With HSE06, we obtain for ZnTeO4 in P2_1/c a calculated min. direct gap of 2.51 eV. With r2SCAN, we obtain for Fe3Pd4 in C2/m a crystal density of 10.09 g/cm³, an energy above the lowest-energy combination of other phases of 35 meV per atom, a crystal binding energy relative to isolated atoms of 4.45 eV per atom and a total DOS at the Fermi energy of 0.53 per eV per atom. With r2SCAN, we obtain for LaAgOTe in P4/nmm a crystal density of 7.24 g/cm³, an energy above the lowest-energy combination of other phases of -9 meV per atom and a crystal binding energy relative to isolated atoms of 5.09 eV per atom. Calculations on KNaTeO3 in P-3 with HSE06 yield a net magnetization of 0.00 Bohr magnetons per atom. With Meep, on r2SCAN, we obtain for Zr5Sn3 in P6_3/mcm a polarization extinction ratio (PER) of the wire grid at 193 nm of 23.8 dB and a transmission of the wire grid at 193 nm of 32 %. With r2SCAN, we obtain for the (10-11) surface of alpha-MnAs in P63/mmc an E_vac − E_F of 4.11 eV. With r2SCAN, we obtain for ZrMoN2 in P6_3/mmc a modulus of elasticity in shear of 124 GPa and a modulus of elasticity of 326 GPa. Calculations on corundum-type Ga2O3 with r2SCAN yield a lattice contribution to the thermal conductivity at 300 K, maximized over direction (Boltzmann equation, r2SCAN functional) of 16.86 W/mK and a relative increase in r²SCAN κ_lat at T = 300 K on removing phonon-isotope scattering of 0.8 %. With HSE06, we obtain for InSe3 in P2/c a net magnetization of 0.00 Bohr magnetons per atom. Calculations on a (0 0 1) slab of Sc4Pt2In5 in P2/m with r2SCAN yield a surface energy of 1.13 J m-2. With r2SCAN, we obtain for La2Ni4ZnSi3 in P-4m2 an atomic volume of 16.3 Å^3/atom. With r2SCAN+rVV10, we obtain for a (0 3 2) slab of Pt7Cu5 in Pmm2 a surface energy of 2.03 J m-2. With r2SCAN+rVV10, we obtain for ordered Mg0.5Zn0.5S in Pna2_1 (temperature: 300) a lattice contribution to the thermal conductivity at 300 K, maximized over direction (Boltzmann equation, r2SCAN functional) of 13.57 W/mK, a direction-averaged phonon thermal conductivity of the isotopically pure crystal at 300 K from the Boltzmann transport equation with r2SCAN of 13.30 W/mK, a proportion of heat-carrying phonon scattering due to four-phonon interactions in an r2SCAN BTE calculation at 300 K of 8.8 %, a phonon mean free path at 50% cumulative lattice thermal conductivity at 300 K (BTE, r2SCAN) of 194.8 nm, an a-axis lattice thermal conductivity at 300 K (r2SCAN, phonon BTE) of 12.38 W/mK and a lattice contribution to the thermal conductivity along b at 300 K (Boltzmann transport, r2SCAN meta-GGA) of 12.71 W/mK. Calculations on YbZn2P2 in P-3m1 with r2SCAN (remark: without scattering by electrons) yield an a-axis lattice thermal conductivity at 300 K (r2SCAN, phonon BTE) of 6.83 W/mK, a lattice contribution to the thermal conductivity along b at 300 K (Boltzmann transport, r2SCAN meta-GGA) of 6.83 W/mK, a κ_ph ∥ c (300 K, BTE, r2SCAN) of 5.20 W/mK, a direction-averaged phonon thermal conductivity of the isotopically pure crystal at 300 K from the Boltzmann transport equation with r2SCAN of 6.51 W/mK and a lattice contribution to the thermal conductivity at 300 K, maximized over direction (Boltzmann equation, r2SCAN functional) of 6.83 W/mK. With a learned potential, harmonic, on a structure that the potential relaxed and DFT didn't, we obtain for SrBON in R-3c a lowest Γ-point optical phonon frequency from a machine-learned potential (negative if imaginary) of 31 cm-1, a MLIP highest zone-center phonon frequency without the non-analytical correction of 1320 cm-1, a lowest vibrational wavenumber among modes that double the unit cell (machine-learned force field, negative when imaginary) of 47 cm-1, a MLIP minimum phonon frequency ω_min (negative if imaginary, otherwise 0) of 0 cm-1, a maximum phonon frequency (machine-learning potential) of 1412 cm-1 and a ⟨ω_ph⟩ (ML potential) of 521 cm-1. Calculations on Au3InBi2 in Cmcm with Meep, on r2SCAN+rVV10 yield a polarization extinction ratio (PER) of the wire grid at 193 nm of 9.6 dB and a transmission of the wire grid at 193 nm of 24 %.